DFT results

Pd8AuZn2 intermetallic (C2/m), (112)-oriented surface | r2SCAN meta-GGA | surface formation energy: 1.4 J m-2
cadmium beryllium palladium sulfide (Cd16Be3PdS20) (I-4), (130)-oriented surface | r2SCAN meta-GGA | surface formation energy: 0.5 J m-2
2H-AuAlO2 (P6_3/mmc), (20-21)-oriented surface | r2SCAN meta-GGA (remark: may be polar) | surface formation energy: 1.2 J m-2
Sc9Zr4Re23 intermetallic (P31m), (0001)-oriented surface | r2SCAN meta-GGA | surface formation energy: 2.6 J m-2
La7AcZr6N14 (R-3), (3-1-24) surface | r2SCAN meta-GGA | surface formation energy: 0.8 J m-2
AgMg8Cd7Te16 (Pm), (100) surface | r2SCAN meta-GGA | surface formation energy: 0.2 J m-2
Ba2AuO3 (Immm), (110) surface, another cut | r²SCAN+rVV10 (remark: perhaps lowered by a distortion) | surface formation energy: 0.7 J m-2
Ba2Th3CSb3 (P6_3/mcm), (0001)-oriented surface | r2SCAN meta-GGA | surface formation energy: 0.6 J m-2
MnCoNi3Pt4 intermetallic (Cm), (13-1)-oriented surface | r2SCAN meta-GGA | surface formation energy: 1.7 J m-2
perovskite KTaO3, (100)-oriented surface | r2SCAN meta-GGA | surface formation energy: 0.9 J m-2
Al2AsP (Pmc21), (010) surface | r2SCAN meta-GGA | surface formation energy: 0.8 J m-2
IrPd2Sb2Te (Pnma), (013)-oriented surface | r2SCAN meta-GGA | surface formation energy: 0.7 J m-2